Calculated properties

| crystal | symmetry | system | functional | computed band gap [eV] | experiment |
|---|---|---|---|---|---|
| lithium arsenide | P6₃/mmc | +3% uniaxial strain along [0001] | B3LYP | 1.86 | - |
| platinum monosulfide | P4₂/mmc | - | GW (G0W0 from PBE) | 1.25 | band gap 0.64 eV (thermal gap) |
| ordered Si₀.₅Ge₀.₅O₂ | Cmmm | - | PBEsol | 3.04 | - |
| NiCuSn | P3m1 | - | PBEsol | 0.00 | - |
| hexagonal delafossite CuYO₂ | - | - | PBEsol | 2.68 | CuYO2 (phase not stated): optical gap 3.5 eV |
| ordered Cd₀.₅Zn₀.₅S | P4̄m2 | +2.4% biaxial strain in the (001) plane, other dimensions held | RPBE | 1.31 | - |
| cubic barium chloride | - | at 2 GPa | PBEsol+D3 | 5.60 | - |
| silicon carbide | P3m1 | - | PBE | 0.62 | SiC (8H, P63mc): band gap 2.86 eV (indirect, exciton gap) |
| rutile stannic oxide | - | - | HSE06@PBE | 2.75 | band gap 3.6 eV (n-type) |
| cubic cadmium(II) fluoride | - | - | HSE06 | 5.22 | band gap 8.0 eV (cubic fluorite) |
| vacancy-ordered double perovskite Rb2PtCl6 | Fm-3m | - | SCAN | 2.20 | - |
| RbCl | Pm-3m | - | LDA (VWN) | 4.70 | RbCl (rocksalt, Fm-3m): band gap 8.2 eV (80 K, direct, Γ15(3/2)-Γ1 interband threshold, optical absorption) |